Computed values

1. ordered AuGa0.5Al1.5 (space group P-4m2, tetragonal): r2SCAN width of the hyperbolic region 0.00 eV, interband ε_2 averaged over 800–2500 nm 8.6
2. ZrSeCl (space group Pmmn, orthorhombic): r²SCAN+rVV10 width of the hyperbolic region 1.69 eV, interband ε_2 averaged over 800–2500 nm 0.87
3. Ca3Pd6PtB2 (space group R-3m): r2SCAN width of the hyperbolic region 0.00 eV, interband ε_2 averaged over 800–2500 nm 44
4. YAgZn (space group C2/m, monoclinic): r2SCAN width of the hyperbolic region 0.00 eV, interband ε_2 averaged over 800–2500 nm 42
5. MnTiN2 (space group I4_1/amd, tetragonal): r2SCAN width of the hyperbolic region 0.00 eV, interband ε_2 averaged over 800–2500 nm 19
6. HfRh2Si2 (space group I4/mmm, tetragonal): r2SCAN width of the hyperbolic region 0.00 eV, interband ε_2 averaged over 800–2500 nm 25
7. Sc4SnC2Te (space group P-6m2, hexagonal): r2SCAN width of the hyperbolic region 0.36 eV, interband ε_2 averaged over 800–2500 nm 16
8. ZrPd3In2 (space group P4/mmm, tetragonal): r2SCAN width of the hyperbolic region 0.00 eV, interband ε_2 averaged over 800–2500 nm 29
9. Cu5Zn (space group Cmmm, orthorhombic): r2SCAN width of the hyperbolic region 0.00 eV, interband ε_2 averaged over 800–2500 nm 6.1
10. ScMo5 (space group C2/m, monoclinic): r2SCAN width of the hyperbolic region 0.00 eV, interband ε_2 averaged over 800–2500 nm 52
11. ordered PtSn0.5Si0.5 (space group Pmmn, orthorhombic): r2SCAN width of the hyperbolic region 0.00 eV, interband ε_2 averaged over 800–2500 nm 28
12. BaSrAu (space group I4mm): r²SCAN+rVV10 width of the hyperbolic region 0.00 eV, interband ε_2 averaged over 800–2500 nm 21